DFT results

CoCuAl (space group I4mm, no. 107), under an applied pressure of 8 GPa by N12 => volume 11 Å³ per atom
Ga$_2$Al$_5$P$_4$Bi$_3$ (space group R3m, no. 160) by PET-OMAD-S (machine-learned potential) => formation energy -0.2 eV per atom
B2 germanium(II) telluride by r2SCAN meta-GGA => reflectance at 589 nm 70.42 %, refractive index at 589 nm 3.421, extinction coefficient at 589 nm 5.168, refractive index at 193 nm 0.839, extinction coefficient at 193 nm 2.232 [lab value: GeTe (distorted rock-salt, R3m): refractive index 6 (electronic part, low-frequency (long-wavelength) limit)]
Ca2IrAlO6 (space group C2/m), on the lattice of Ca2IrGaO6 by r2SCAN meta-GGA => mean distance to the nearest neighbour 2.018 Å, mean distance from the Al site to its 6 nearest neighbours 1.923 Å
Mo$_4$Ru$_5$Al (space group P4/mmm, no. 123) by SCAN => density of states within about 0.2 eV of the Fermi level 0.904 states/eV per atom
Cu$_2$HgSiSeTe$_3$ (space group Cm, no. 8) by MACE-MPA-0 (machine-learned potential) => volume 28 Å³ per atom
TaNbTe$_8$ (space group P422, no. 89) by TPSS => calculated band gap 0.0 eV
Pt$_5$S$_3$Se$_6$Te (space group P3m1, no. 156), (0001)-plane biaxial strain: +1.5% by r2SCAN+D3(BJ) => volume 20 Å³ per atom